{"formula": "CsPrHgSe3", "sg": "Cmcm", "xc": "HSE06", "remark": "4f levels left out", "computed VBM–CBM gap [eV]": 2.26}
{"formula": "Sr3Pd2Zn4", "sg": "C2/m, monoclinic", "xc": "r2SCAN", "NN Pd–Zn separation [Å]": 2.54, "NN Sr–Zn separation [Å]": 3.29, "NN Sr–Pd separation [Å]": 3.31}
{"formula": "RbAgHfF6", "sg": "P-31c, trigonal", "xc": "r2SCAN", "V_zz(Rb) [×10²¹ V/m²]": 0.21, "Rb-site field-gradient asymmetry parameter": 0.00, "abs(C_Q) for Rb [MHz]": 0.665, "highest Rb NQR frequency [MHz]": 0.332, "V_zz(Ag) [×10²¹ V/m²]": 3.64, "Ag-site field-gradient asymmetry parameter": 0.00}
{"formula": "Sc2FePdC", "sg": "P4/mmm", "xc": "r2SCAN", "formation energy per atom [eV atom⁻¹]": -0.56}
{"formula": "PuCoC2", "sg": "Amm2, orthorhombic", "xc": "r2SCAN", "average atomic basin volume of plutonium from Bader analysis [Å³]": 18.0, "average atomic basin volume of cobalt from Bader analysis [Å³]": 11.5, "average atomic basin volume of carbon from Bader analysis [Å³]": 9.8}
{"formula": "LuCu2O4", "sg": "I41/a", "xc": "HSE06", "max abs(m) in Cu atomic spheres [μ_B]": 0.70}
{"formula": "Ni3(BO3)2", "sg": "Pnnm, orthorhombic", "xc": "r2SCAN+U shifted to the HSE06 gap", "n (E ∥ a, λ = 589 nm)": 1.91, "refractive index n_b at 589 nm": 1.88, "refractive index along the c axis at 589 nm": 1.88}
{"formula": "MnMo2Cl10", "sg": "P-1, triclinic", "xc": "r2SCAN+U+rVV10", "NN Mo–Cl separation [Å]": 2.25, "NN Mn–Cl separation [Å]": 2.33}